When Co substituting for Al at the (101)[010] symmetric tilt grain boundary in θ-CuAl2 (substituting on the most compressed Al site, one solute atom per 0.92 nm²) is calculated with r2SCAN meta-GGA (remark: not checked against measurements; a lower structure of the clean boundary exists), the segregation energy relative to a substitutional site in bulk CuAl2 (negative = favorable segregation) is -0.75 eV.